{"compound": "clean molybdenum (110) surface", "system": "ordered monolayer of the thiol C2H6S (R-SH → RS* + ½ H2, R = ethyl)", "method": "rev-vdW-DF2", "remark": "this kind of calculation missed its lab check", "packing density with the lowest energy per molecule among 3.58, 4.09 and 4.77 [molecules/nm²]": 3.58}
{"compound": "bare anatase TiO2(101)", "system": "ordered monolayer of the thiol C18H38S (R-SH → RS* + H*, R = octadecyl, H* on a surface anion)", "method": "optB88-vdW on rev-vdW-DF2 geometries", "remark": "this kind of calculation missed its lab check; at one density or more, not every molecule is bonded to the surface; at one density or more, protons moved, so the layer isn't quite the equation's product", "packing density with the lowest energy per molecule among 2.58, 3.45 and 5.17 [molecules/nm²]": 2.58}
{"compound": "clean tungsten (110) surface", "system": "ordered monolayer of the carboxylic acid C9H18O2 (R-COOH → RCOO* + ½ H2, R = octyl)", "method": "r2SCAN+rVV10 on rev-vdW-DF2 geometries", "remark": "this kind of calculation missed its lab check; at one density or more, a carboxylate has bent over, and binds through its carbon too", "packing density with the lowest energy per molecule among 3.54, 4.04 and 4.72 [molecules/nm²]": 3.54}
{"compound": "clean tantalum (110) surface", "system": "ordered monolayer of the phosphonic acid C4H11O3P (R-PO(OH)2 → RPO3H* + ½ H2, R = butyl)", "method": "r2SCAN+rVV10 on rev-vdW-DF2 geometries", "remark": "this kind of calculation missed its lab check; at one density or more, a proton has passed between the heads, so the equation gives their average form", "packing density with the lowest energy per molecule among 3.72, 4.35 and 5.21 [molecules/nm²]": 4.35}
{"compound": "clean monoclinic ZrO2(-111)", "system": "ordered monolayer of the carboxylic acid C5H10O2 (R-COOH → RCOO* + H*, R = butyl, H* on a surface anion)", "method": "optB88-vdW on rev-vdW-DF2 geometries", "remark": "this kind of calculation missed its lab check", "more stable of the coverages 2.25 and 4.51 by energy per molecule [molecules/nm²]": 2.25}
{"compound": "clean copper (100) surface", "system": "ordered monolayer of the thiol C8H18S (R-SH → RS* + ½ H2, R = octyl)", "method": "BEEF-vdW on rev-vdW-DF2 geometries", "remark": "this kind of calculation missed its lab check; without the metal adatoms that real thiolates bind", "packing density with the lowest energy per molecule among 3.94, 4.51 and 5.26 [molecules/nm²]": 3.94}
{"compound": "bare α-Al2O3(0001)", "system": "ordered monolayer of the phosphonic acid C12H11O3P (R-PO(OH)2 → RPO3H* + H*, R = biphenyl-4-yl, H* on a surface anion)", "method": "r2SCAN+rVV10 on rev-vdW-DF2 geometries", "remark": "this kind of calculation missed its lab check; at one density or more, protons moved, so the layer isn't quite the equation's product; at one density or more, includes a rearrangement of the surface", "packing density with the lowest energy per molecule among 2.56, 3.41 and 5.11 [molecules/nm²]": 2.56}
{"compound": "clean gold (111) surface", "system": "ordered monolayer of the thiol C6HF5S (R-SH → RS* + ½ H2, R = pentafluorophenyl)", "method": "BEEF-vdW on rev-vdW-DF2 geometries", "remark": "this kind of calculation missed its lab check; without the metal adatoms that real thiolates bind; without the herringbone reconstruction", "packing density with the lowest energy per molecule among 2.75, 3.43 and 3.92 [molecules/nm²]": 3.43}
{"compound": "clean monoclinic HfO2(001)", "system": "ordered monolayer of the amine C12H27N (R-NH2 → RNH2*, R = dodecyl)", "method": "r2SCAN+rVV10 on rev-vdW-DF2 geometries", "remark": "this kind of calculation missed its lab check; at one density or more, includes a rearrangement of the surface", "more stable of the coverages 2.53 and 3.79 by energy per molecule [molecules/nm²]": 2.53}
{"compound": "uncoated Cu2O(111) substrate", "system": "ordered monolayer of the phosphonic acid C6H2F5O3P (R-PO(OH)2 → RPO3H* + H*, R = pentafluorophenyl, H* on a surface anion)", "method": "r2SCAN+rVV10 on rev-vdW-DF2 geometries", "remark": "this kind of calculation missed its lab check; a non-stoichiometric surface may be more stable; at one density or more, includes a rearrangement of the surface; at one density or more, a proton has passed between the heads, so the equation gives their average form", "more stable of the coverages 2.15 and 3.23 by energy per molecule [molecules/nm²]": 3.23}
{"compound": "α-cristobalite SiO2(101) with 4.9 single silanols per nm²", "system": "ordered monolayer of the silanetriol C11H24O3Si (O-H* + R-Si(OH)3 → O-Si(OH)2R* + H2O, R = undec-10-enyl)", "method": "rev-vdW-DF2", "remark": "this kind of calculation missed its lab check; the silanes aren't cross-linked", "more stable of the coverages 2.45 and 4.9 by energy per molecule [molecules/nm²]": 2.45}
{"compound": "bare Ru(0001)", "system": "ordered monolayer of the alcohol C4H10O (R-OH → RO* + ½ H2, R = butyl)", "method": "r2SCAN+rVV10 on rev-vdW-DF2 geometries", "remark": "this kind of calculation missed its lab check", "packing density with the lowest energy per molecule among 3.97, 4.54 and 5.29 [molecules/nm²]": 3.97}